First-principles data

Q: What does PBE give for the (010) face of orthorhombic GeSi$_{3}$W$_{2}$ (Amm2, no. 38) (4.6 Å film)?
A: The surface energy is 2.00 J/m².

Task: estimate the PET-MAD-S 1.6+D3(BJ) (machine-learned potential) result for the (110) face of chalcopyrite silver aluminum ditelluride (13.2 Å film).
Answer: surface energy 0.46 J/m²

Task: estimate the PBE result for the (111) face of cubic Ag$_{2}$Ru (Fm$\bar{3}$m, no. 225) (3.6 Å film).
Answer: surface energy 0.77 J/m²

Task: estimate the r2SCAN+rVV10 result for the (11-20) surface of Ca2SbCl (P3m1) (11.4 Å film) (remark: doubtful: it includes the strain energy of another functional's geometry).
Answer: surface energy 0.60 J/m²

Task: estimate the PBE result for the (100) face of tetragonal hafnium zirconate (I$\bar{4}$m2, no. 119) (8.0 Å film) (remark: doubtful: it includes the strain energy of another functional's geometry).
Answer: surface energy 0.91 J/m²

Q: What does MACE-MPA-0 (machine-learned potential) give for the (001) face of orthorhombic Mo$_{2}$W (Fmmm, no. 69) (20.0 Å film)?
A: The surface energy is 2.87 J/m².

Task: estimate the PBE+D3 result for the (10$\bar{1}$0) face of trigonal Al$_{2}$Zn (P$\bar{3}$m1, no. 164) (14.5 Å film) (remark: doubtful: it includes the strain energy of another functional's geometry).
Answer: surface energy 1.18 J/m²

Q: What does PBEsol give for the (11$\bar{2}$0) face of hexagonal C$_{2}$WZr (P$\bar{6}$m2, no. 187) (6.1 Å film)?
A: The surface energy is 2.69 J/m².

Task: estimate the PET-OMAD-S (machine-learned potential) result for the (010) face of monoclinic AlAsGa$_{3}$P$_{3}$ (Cm, no. 8) (3.9 Å film).
Answer: surface energy 0.70 J/m²

Measurements on GaAs (F-43m) find a surface energy of 0.76 J/m² (single crystal, (110) face, double cantilever beam).
Task: estimate the PW91 result for the (11$\bar{2}$0) face of 2H-gallium monoarsenide (4.0 Å film).
Answer: surface energy 0.42 J/m²

Task: estimate the r²SCAN result for the (010) surface of TiAl2 (Cmmm) (18.1 Å film) (remark: doubtful: it includes the strain energy of another functional's geometry).
Answer: surface energy 1.70 J/m²

As measured, TaC (phase not stated) has a mean surface energy of 1.29 J/m² (1373 K).
Q: What does PET-OMat-S (machine-learned potential) give for the (11$\bar{2}$0) face of WC-type tantalum(IV) carbide (9.1 Å film)?
A: The surface energy is 2.33 J/m².

Q: What does PBE+D3 give for the (100) face of orthorhombic Al$_{5}$As$_{2}$P$_{3}$ (Imm2, no. 44) (3.9 Å film) (remark: doubtful: it includes the strain energy of another functional's geometry)?
A: The surface energy is 0.84 J/m².

Q: What does PBE give for the (110) surface of WMoN (I41md) (7.5 Å film) (remark: doubtful: it includes the strain energy of another functional's geometry)?
A: The surface energy is 2.69 J/m².

Task: estimate the PBE result for the (11$\bar{2}$0) face of hexagonal HfN$_{2}$W (P$\bar{6}$m2, no. 187) (5.9 Å film).
Answer: surface energy 2.35 J/m²

Q: What does optB88-vdW give for the (110) face of tetragonal BCa$_{3}$N$_{3}$ (P4/mmm, no. 123) (12.6 Å film) (remark: doubtful: it includes the strain energy of another functional's geometry)?
A: The surface energy is 0.87 J/m².